Computed values

K2IrF6 (P-3m1) by LDA => mean density of states in a window of roughly ±0.2 eV centred on EF 0.803 states/eV per atom, spin polarization near the Fermi level -95.39 %, maximum local spin moment 0.482 μB
Ti7Mn2 (C2/m), (001) plane strained biaxially by +1.6% by vdW-DF-C09 => mean density of states in a window of roughly ±0.2 eV centred on EF 1.054 states/eV per atom
Nb4Ta3Mo2 (P-3m1), at 2 GPa by r²SCAN (remark: doubtful) => mean density of states in a window of roughly ±0.2 eV centred on EF 0.971 states/eV per atom
Ga5N2AsSb2 (I-4m2) by HSE => mean density of states in a window of roughly ±0.2 eV centred on EF 0.083 states/eV per atom
Ir5Au (Cmmm), (100) plane strained biaxially by +2% by GGA-PBEsol => mean density of states in a window of roughly ±0.2 eV centred on EF 1.324 states/eV per atom, strain energy 17.93 meV per atom, mean in-plane normal stress in the tension-positive convention 9.494 GPa
FePt3Pd3 (Cm) by HSE => mean density of states in a window of roughly ±0.2 eV centred on EF 0.577 states/eV per atom, spin polarization near the Fermi level -51.85 %, maximum local spin moment 3.679 μB
MnIrCoSn (F-43m) by HSE => mean density of states in a window of roughly ±0.2 eV centred on EF 0.246 states/eV per atom, spin polarization near the Fermi level 25.44 %, maximum local spin moment 3.932 μB
Co3Cu7 (C2/m) by GGA-PBEsol => mean density of states in a window of roughly ±0.2 eV centred on EF 1.019 states/eV per atom, spin polarization near the Fermi level -66.61 %, maximum local spin moment 1.548 μB
WZnO2 (R-3m) by LDA => mean density of states in a window of roughly ±0.2 eV centred on EF 0.425 states/eV per atom, mean magnitude of the group velocity on the Fermi surface 5.816 10⁵ m/s
FeCo2Pt (P4/mmm) by PBEsol+SOC => mean density of states in a window of roughly ±0.2 eV centred on EF 1.051 states/eV per atom, maximum local spin moment 2.706 μB, maximum absolute local orbital moment 0.075 μB
Cr3Si (Fm-3m) by LDA (VWN) => mean density of states in a window of roughly ±0.2 eV centred on EF 1.016 states/eV per atom, mean magnitude of the group velocity on the Fermi surface 2.697 10⁵ m/s, spin polarization near the Fermi level -3.96 %, maximum local spin moment 0.451 μB
TbMnSb2 (P4/nmm), (001) plane strained biaxially by +2.4% by r²SCAN => mean density of states in a window of roughly ±0.2 eV centred on EF 1.009 states/eV per atom, spin polarization near the Fermi level -44.73 %, maximum local spin moment 5.936 μB, mean in-plane normal stress in the tension-positive convention 2.729 GPa